NaLiFe2P2 [P4mm], Se substituting for P (site 2 of 2), 1 in 8
functional: r2SCAN+SOC
remark: doubtful
density of states within about 0.4 eV of the Fermi level: 0.429 states/eV per atom